- Be2 Mg1 S3 (R3m, #160): G0W0@r2SCAN calculated smallest direct gap from G0W0 with spin-orbit coupling 5.11 eV, calculated E_g,dir − E_g (G0W0+SOC) 0.66 eV
- Li2PtO3 (Fddd): G0W0@r2SCAN (with r2SCAN's spin-orbit coupling added) calculated smallest direct gap from G0W0 with spin-orbit coupling 4.06 eV, calculated E_g,dir − E_g (G0W0+SOC) 0.02 eV
- Be1 Te1 (P6₃mc, #186): G0W0@r2SCAN (with r2SCAN's spin-orbit coupling added) calculated smallest direct gap from G0W0 with spin-orbit coupling 3.92 eV, calculated E_g,dir − E_g (G0W0+SOC) 0.82 eV
- F2 Hg1 (P4₂/mnm, #136): G0W0@r2SCAN (with r2SCAN's spin-orbit coupling added) calculated smallest direct gap from G0W0 with spin-orbit coupling 3.87 eV, calculated E_g,dir − E_g (G0W0+SOC) 0.16 eV
- Hf1 O6 Te2 (P2₁/c, #14): G0W0@r2SCAN (with r2SCAN's spin-orbit coupling added) calculated smallest direct gap from G0W0 with spin-orbit coupling 5.67 eV, calculated E_g,dir − E_g (G0W0+SOC) 0.00 eV
- Cl4 Na2 Sn1 (Fmm2, #42): G0W0@r2SCAN (with r2SCAN's spin-orbit coupling added) calculated smallest direct gap from G0W0 with spin-orbit coupling 3.87 eV, calculated E_g,dir − E_g (G0W0+SOC) 0.01 eV
- O5 V2 (P4/nmm, #129): G0W0@r2SCAN calculated smallest direct gap from G0W0 with spin-orbit coupling 2.84 eV, calculated E_g,dir − E_g (G0W0+SOC) 0.00 eV
- N1 O3 P1 Si1 (P1, #1): G0W0@r2SCAN calculated smallest direct gap from G0W0 with spin-orbit coupling 8.58 eV, calculated E_g,dir − E_g (G0W0+SOC) 0.00 eV
- Lu2 O7 Sn2 (Imma, #74): G0W0@r2SCAN (with r2SCAN's spin-orbit coupling added) calculated smallest direct gap from G0W0 with spin-orbit coupling 4.48 eV, calculated E_g,dir − E_g (G0W0+SOC) 0.06 eV
- Ge1 O2 (I4₁/amd, #141): G0W0@r2SCAN (with r2SCAN's spin-orbit coupling added) calculated smallest direct gap from G0W0 with spin-orbit coupling 5.90 eV, calculated E_g,dir − E_g (G0W0+SOC) 0.71 eV
- Al4 As3 Sb1 (P4̄3m, #215): G0W0@r2SCAN (with r2SCAN's spin-orbit coupling added) calculated smallest direct gap from G0W0 with spin-orbit coupling 1.57 eV, calculated E_g,dir − E_g (G0W0+SOC) 0.00 eV
- Ra2 Sn1 (Fm3̄m, #225): G0W0@r2SCAN (with r2SCAN's spin-orbit coupling added) calculated smallest direct gap from G0W0 with spin-orbit coupling 0.48 eV, calculated E_g,dir − E_g (G0W0+SOC) 0.25 eV
- Ga2 Ge2 O7 (C2/m, #12): G0W0@r2SCAN (with r2SCAN's spin-orbit coupling added) calculated smallest direct gap from G0W0 with spin-orbit coupling 5.51 eV, calculated E_g,dir − E_g (G0W0+SOC) 0.17 eV
- CaV2O6 (I4mm): G0W0@r2SCAN calculated smallest direct gap from G0W0 with spin-orbit coupling 1.27 eV, calculated E_g,dir − E_g (G0W0+SOC) 0.00 eV
- ZnS (P42/mnm): G0W0@r2SCAN (with r2SCAN's spin-orbit coupling added) calculated smallest direct gap from G0W0 with spin-orbit coupling 3.82 eV, calculated E_g,dir − E_g (G0W0+SOC) 0.00 eV
- Bi2Sn2S5 (P-3m1): G0W0@r2SCAN (with r2SCAN's spin-orbit coupling added) calculated smallest direct gap from G0W0 with spin-orbit coupling 0.65 eV, calculated E_g,dir − E_g (G0W0+SOC) 0.23 eV